Calculated properties

Crystal  Space group  System  Functional  Remark  Result
HfO2  Pca21  Mg on Hf's site next to a vacancy of O, charge -1, spin 1/2, on the O site with 3 Hf at a mean 2.10 Å, about C1 symmetry, nucleus: O with 4 Hf at 2.10 to 2.32 Å, 2.2 Å from the atom with the most spin  PBEsol on HSE06 geometries  the electron may be partly the host's own  ¹⁷O hyperfine coupling (A_xx + A_yy + A_zz)/3 -15.1 MHz; anisotropic ¹⁷O hyperfine coupling constant b (A∥ = a + 2b) -4.30 MHz; ¹⁷O NQCC -1.03 MHz; Voronoi atomic spin population ρ 0.071 electrons
gaseous FeH(CO)3  -  name: tricarbonylhydridoiron  binary-encounter-Bethe (BEB) theory on G0W0 levels//ωB97X-D3(BJ)  not checked against measurements  total electron-impact ionization cross section at 50 eV 11.8 Å²; total electron-impact ionization cross section at 70 eV 13.2 Å²; total electron-impact ionization cross section at 100 eV 13.7 Å²; total electron-impact ionization cross section at 200 eV 12.0 Å²; total electron-impact ionization cross section at 500 eV 7.74 Å²; total electron-impact ionization cross section at 1000 eV 4.89 Å²
amorphous oxide of In and Ga in the atomic ratio 1:5  -  O atom (bonded to 4 Ga; 3.15 Å from the defect) at an O vacancy (charge +2; the missing O was bonded to 3 Ga; nearest metals Ga at 1.8 Å, Ga at 2.0 Å, Ga at 2.3 Å, Ga at 2.5 Å and Ga at 3.2 Å)  r²SCAN  not checked against measurements; a learned potential made the glass; includes a lasting rearrangement of the glass; without the cell's charged background, about 0.2 eV higher per unit of positive charge; with the core hole its sign may differ  initial-state ΔBE(O 1s) vs. the O mean in the defect-free film 0.73 eV; initial-state oxygen 1s core-electron binding energy minus that of the same atom without the defect -0.16 eV
O vacancy near the interface of m-ZrO2(001) on a-SiO2  -  layer: amorphous SiO2, distance from interface 2: 6.2 Å, bonded atoms: 2 Si  HISS  one site in one model; includes a wider rearrangement of the stack; not converged with the cell's size; the same calculation in HSE06 missed its lab check  E_t − E_V (+2/0, m-ZrO2) 3.40 eV
amorphous SiO2 with 4.1 OH/nm²  -  band of the bend of CH bonded to two C and Ru (the 3rd highest in wavenumber of 3 such; 5 modes per cell) at the reacting site before the step O-H* + O-Ru(EtCp)* → (O)2Ru* + EtCpH (earlier: Ru(EtCp)(dmpd) binds at O-H and loses dmpd as Hdmpd; dmpd = 2,4-dimethylpentadienyl), computational cell 1.5 nm² in area  rev-vdW-DF2  not checked against measurements; one small patch, and a learned potential made the glass  IR band intensity per simulation cell (electric field along the surface normal) 7.3 km/mol
β-Si3N4(0001) with NH2 and NH coverages of 6.0 and 6.0 nm⁻²  -  band of the N-H stretch of hydrogen-bonded NH2 bonded to Hf and Si (the higher in wavenumber of 2 such; one mode per cell) at the reacting site before the step N-HfCl2(NH2)* + NH3 → N-HfCl(NH2)2* + HCl (earlier: HfCl4 binds at N-H and loses Cl as HCl, then NH3 replaces the grafted group's Cl with NH2, releasing HCl), computational cell 1.5 nm² in area  rev-vdW-DF2  such values missed their lab check in r2SCAN+rVV10  harmonic frequency 3247 cm^-1
gas-phase dissociative ionization e⁻ + GaCl2(SMe) → GaCl2 + SMe⁺ (rearranged) + 2 e⁻  -  -  CCSD(T)//ωB97X-D3(BJ)  not checked against measurements  0 K thermochemical threshold energy 11.22 eV
HfZrO4  Pc  Si on Hf's site next to W on Hf's site, an ordered alloy, in its lowest form at each charge  HSE06  not checked against measurements  relaxation volume ΔV_rel of the 0 charge state -0.4 Å^3
the first transition state in the aqueous oxidation of the Si-Si bond of SiH2(OH)-SiH3 (a cluster model of silicon) by H2O2 with HCl  -  3 further explicit waters, etchant at 1 mol/L, its parts already together, multistep oxidation; at this point: Si-O forms and H transfer  B3LYP-D4/C-PCM  -  internuclear distance of the scissile Si–Si bond to the leaving group 2.353 Å; absolute value of the imaginary frequency 460 cm^-1; Si-O distance (forming bond) 2.614 Å; angle θ between the incipient bond and the bond to the leaving group (LG) 82 degrees
parallel bilayer of GaSe-type AlS in AbbA BccB stacking  -  stacking listed bottom to top, anions in uppercase  r2SCAN+rVV10  not checked against measurements  calculated E_gap 2.12 eV
Al8SbAs7  F-43m  Ru on Al's site, an ordered alloy, on the 16e site with 3 As + 1 Sb neighbours at a mean 2.49 Å, in the growth that favours it most, with chemical potentials relative to the elements of -1.22 eV for Ru and -0.54 eV for Al  r2SCAN with HSE06 band edges  the defect may not keep this charge in a larger cell; not checked against measurements  defect formation energy at the valence band maximum (q = +2) 2.89 eV
dissociation of adsorbed AlCl3 into AlCl2* and Cl* on the Al/Ir-terminated (110) surface of IrAl at a Cl precoverage of 7.8 nm⁻²  -  slab area 1.02 × 10⁻¹⁴ cm² per cell  harmonic transition-state theory on rev-vdW-DF2  this method missed its lab check on clean surfaces' barriers; the layer rearranges into a higher form than its reference, and a lower one may exist; only an estimate, as no saddle converged; may be too fast, as any rise to the separated fragments isn't counted  log10 of the reactive sticking probability at 300 °C, assuming no blocking by the layer -15.9